Calculated properties

rhombohedral intermetallic Ti3V3Sn2 (R32) / r2SCAN meta-GGA / magnitude of CQ(V) 1.73 MHz / frequency of the uppermost V NQR line 0.359 MHz / electric field gradient (EFG) Vzz at tin nuclei 2.02 ×10²¹ V/m² / EFG asymmetry parameter η at the Sn site 0.00
triclinic Pb2HIO6 (P1) / r2SCAN meta-GGA / magnitude of CQ(I) 125 MHz / frequency of the uppermost I NQR line 36.9 MHz
monoclinic SrCo2(PO4)2·2H2O (C2/m) / r2SCAN+U / magnitude of CQ(Co) 105 MHz / frequency of the uppermost Co NQR line 20.9 MHz / electric field gradient (EFG) Vzz at phosphorus nuclei 1.43 ×10²¹ V/m² / EFG asymmetry parameter η at the P site 0.72
orthorhombic MgCaSrAsP (Cmc21) / r2SCAN+rVV10 / magnitude of CQ(Ca) 1.91 MHz / frequency of the uppermost Ca NQR line 0.405 MHz / electric field gradient (EFG) Vzz at magnesium nuclei 0.95 ×10²¹ V/m² / EFG asymmetry parameter η at the Mg site 0.49 / magnitude of CQ(Mg) 4.57 MHz / frequency of the uppermost Mg NQR line 1.31 MHz
hexagonal intermetallic HfTi5Al3 (P63/mcm) / r2SCAN meta-GGA / magnitude of CQ(Al) 3.48 MHz / frequency of the uppermost Al NQR line 0.977 MHz
rhombohedral NH4MnAs3S6 (R3) / r2SCAN meta-GGA / magnitude of CQ(Mn) 7.44 MHz / frequency of the uppermost Mn NQR line 2.23 MHz / electric field gradient (EFG) Vzz at arsenic nuclei -21.5 ×10²¹ V/m² / EFG asymmetry parameter η at the As site 0.29 / magnitude of CQ(As) 162 MHz / frequency of the uppermost As NQR line 82.0 MHz
hexagonal zirconium copper indium carbide Zr4CuInC2 (P-6m2) / r2SCAN meta-GGA / magnitude of CQ(In) 479 MHz / frequency of the uppermost In NQR line 79.9 MHz / electric field gradient (EFG) Vzz at carbon nuclei 0.15 ×10²¹ V/m² / EFG asymmetry parameter η at the C site 0.00
triclinic lithium gallium molybdenum oxide LiGaMo2O8 (P-1) / r2SCAN meta-GGA / magnitude of CQ(Ga) 10.1 MHz / frequency of the uppermost Ga NQR line 5.45 MHz
orthorhombic calcium gallium antimonide CaGaSb (Cmcm) / r2SCAN+rVV10 / magnitude of CQ(Ga) 28.2 MHz / frequency of the uppermost Ga NQR line 15.7 MHz / electric field gradient (EFG) Vzz at antimony nuclei -19.4 ×10²¹ V/m² / EFG asymmetry parameter η at the Sb site 0.30 / magnitude of CQ(Sb) 255 MHz / frequency of the uppermost Sb NQR line 75.1 MHz
SrLaY2Ru (P4/mmm) / r2SCAN meta-GGA / magnitude of CQ(Ru) 19.0 MHz / frequency of the uppermost Ru NQR line 5.69 MHz
C15H15NO6S (P-1) / r2SCAN+rVV10 / magnitude of CQ(S) 14.9 MHz / frequency of the uppermost S NQR line 7.50 MHz
monoclinic Tl2SHCl (P21/m) / r2SCAN+rVV10 / magnitude of CQ(S) 26.7 MHz / frequency of the uppermost S NQR line 13.3 MHz / electric field gradient (EFG) Vzz at chlorine nuclei 1.97 ×10²¹ V/m² / EFG asymmetry parameter η at the Cl site 0.21 / magnitude of CQ(Cl) 3.89 MHz / frequency of the uppermost Cl NQR line 1.96 MHz
rhombohedral NpIBrF (R3m) / r2SCAN+rVV10 / magnitude of CQ(Br) 21.0 MHz / frequency of the uppermost Br NQR line 10.5 MHz / electric field gradient (EFG) Vzz at fluorine nuclei -5.94 ×10²¹ V/m² / EFG asymmetry parameter η at the F site 0.00
monoclinic intermetallic CuAu2ZnAl (P21/m) / r2SCAN meta-GGA / magnitude of CQ(Zn) 13.2 MHz / frequency of the uppermost Zn NQR line 3.89 MHz / electric field gradient (EFG) Vzz at aluminum nuclei -1.37 ×10²¹ V/m² / EFG asymmetry parameter η at the Al site 0.60 / magnitude of CQ(Al) 4.84 MHz / frequency of the uppermost Al NQR line 1.37 MHz
monoclinic ZrSbS4 (C2/m) / r2SCAN+rVV10 / magnitude of CQ(Sb) 41.7 MHz / frequency of the uppermost Sb NQR line 12.2 MHz
monoclinic barium strontium fluoride Ba2SrF8 (C2/m) / r2SCAN meta-GGA / magnitude of CQ(Sr) 34.1 MHz / frequency of the uppermost Sr NQR line 5.36 MHz